| formula | symmetry | system | method | remark | result |
|---|---|---|---|---|---|
| PbWSe4 | P2/m | - | r2SCAN+rVV10 | - | N(E) within ~0.2 eV of E_F 0.310 states/eV per atom |
| Ag4AsF | R-3m | constrained to the Na4AsF lattice | PBEsol | - | N(E) within ~0.2 eV of E_F 0.199 states/eV per atom |
| Se4SnZr | P-4m2 | external pressure of 4 GPa | PBE+SOC | - | N(E) within ~0.2 eV of E_F 0.188 states/eV per atom |
| rock-salt CV | - | - | PBEsol | - | N(E) within ~0.2 eV of E_F 0.542 states/eV per atom; average band velocity magnitude at E_F 4.827 10⁵ m/s |
| NdS | Fm-3m | - | PBEsol+U | - | N(E) within ~0.2 eV of E_F 0.513 states/eV per atom; average band velocity magnitude at E_F 7.079 10⁵ m/s; degree of spin polarisation around E_F 24.68 %; largest on-site spin moment 2.943 μB |
| CoNi2Si6 | I4/mmm | biaxially strained by +1% in the (110) plane, cell otherwise fixed | LDA | - | N(E) within ~0.2 eV of E_F 0.179 states/eV per atom |
| VTi2ZrN4 | P2/m | +2% biaxial strain in the (010) plane, other dimensions held | PBE | - | N(E) within ~0.2 eV of E_F 0.406 states/eV per atom; degree of spin polarisation around E_F -6.95 %; largest on-site spin moment 1.517 μB |
| C3Ge2Si5 | R3m | - | r2SCAN | - | N(E) within ~0.2 eV of E_F 0.136 states/eV per atom |
| RhTi | Pm-3m | constrained to the MnRh lattice | PBEsol | - | N(E) within ~0.2 eV of E_F 1.286 states/eV per atom; average band velocity magnitude at E_F 3.687 10⁵ m/s; C11 227.2 GPa; C12 322.1 GPa; C44 89.95 GPa |
| Ga3In3LuMg | P-4m2 | - | PW91 | - | N(E) within ~0.2 eV of E_F 0.443 states/eV per atom |
| Ge4NbTi3 | Pmmm | - | SCAN | - | N(E) within ~0.2 eV of E_F 0.498 states/eV per atom |
| TaMo5 | P2/m | +3% uniaxial strain along [010], other dimensions held | LDA | - | N(E) within ~0.2 eV of E_F 0.516 states/eV per atom; strain energy 16.64 meV atom⁻¹; longitudinal stress in uniaxial tension (+) or compression (−) 11.86 GPa |
| Ge2Ta | P6222 | under uniaxial strain of +1.5% in the [0001] direction | optB88-vdW | - | N(E) within ~0.2 eV of E_F 0.392 states/eV per atom; longitudinal stress in uniaxial tension (+) or compression (−) 4.708 GPa |
| Cu2PbS5Sn | P3m1 | external pressure of 1 GPa | LDA | - | N(E) within ~0.2 eV of E_F 0.608 states/eV per atom |
| Ag5CuSn2 | Pmm2 | - | rSCAN | - | N(E) within ~0.2 eV of E_F 0.276 states/eV per atom |
| Al2C2La3Ti3 | P4mm | - | AM05 | - | N(E) within ~0.2 eV of E_F 0.780 states/eV per atom |
| Se2TaTe2W | P3m1 | - | PBE+D3(BJ) | - | N(E) within ~0.2 eV of E_F 0.542 states/eV per atom |
| HfS2Se2Ta | - | two-dimensional (2D) nanosheet | WC | - | N(E) within ~0.2 eV of E_F 0.339 states/eV per atom |
| Ti2MoWCN | Imm2 | +0.5% biaxial strain in the (001) plane | LDA | - | N(E) within ~0.2 eV of E_F 0.839 states/eV per atom |
| ScNi2Si2 | I4/mmm | - | MS2 | - | N(E) within ~0.2 eV of E_F 0.700 states/eV per atom |
| Ge3Pb4Sn | Pmm2 | - | LAK | - | N(E) within ~0.2 eV of E_F 0.213 states/eV per atom |
| Pt2SSe2Te | P3m1 | - | rev-vdW-DF2 | - | N(E) within ~0.2 eV of E_F 0.616 states/eV per atom |
| N4NbTi3 | Pm-3m | - | rev-vdW-DF2 | - | N(E) within ~0.2 eV of E_F 0.443 states/eV per atom |
| HfMoS3Te | P3m1 | - | PBE+D3(BJ) | - | N(E) within ~0.2 eV of E_F 0.576 states/eV per atom; free-carrier plasma energy averaged over all directions 2.566 eV; basal-plane Drude plasma energy ħω_p 3.138 eV; Drude plasma energy ħω_p along the c axis 0.231 eV; bulk resistivity × MFP, directional mean 26.74 10⁻¹⁶ Ω m²; basal-plane resistivity scaling figure of merit (ρ_0λ) 17.97 10⁻¹⁶ Ω m² |
| α-Sn | - | ε = +3% along [111], all other strain components zero | PBE+D3(BJ)+SOC | - | N(E) within ~0.2 eV of E_F 0.082 states/eV per atom |
| BiLiS3 | R-3c | - | r2SCAN | - | N(E) within ~0.2 eV of E_F 0.924 states/eV per atom |
| beta-Br3Ti | P63/mcm | +2.4% equibiaxial strain in (0001) | PBE+D3(BJ) | doubtful | N(E) within ~0.2 eV of E_F 0.638 states/eV per atom; degree of spin polarisation around E_F 64.53 % |
| Hf4C3N | Pm-3m | - | r2SCAN | - | N(E) within ~0.2 eV of E_F 0.154 states/eV per atom |
| CHf3N3Zr | Pmm2 | -1% equibiaxial strain in (001) | PBEsol | - | N(E) within ~0.2 eV of E_F 0.280 states/eV per atom; strain energy 4.353 meV atom⁻¹; average in-plane stress (tensile positive) -5.998 GPa |
| As2GaIn2Sb | P-3m1 | -0.8% equibiaxial strain in (0001) | optB88-vdW | - | N(E) within ~0.2 eV of E_F 0.497 states/eV per atom |
| HfS3SeV | - | two-dimensional (2D) nanosheet | LDA | - | N(E) within ~0.2 eV of E_F 0.602 states/eV per atom; degree of spin polarisation around E_F 18.51 %; largest on-site spin moment 0.328 μB |
| orthorhombic PW | - | - | MS2 | - | N(E) within ~0.2 eV of E_F 0.394 states/eV per atom |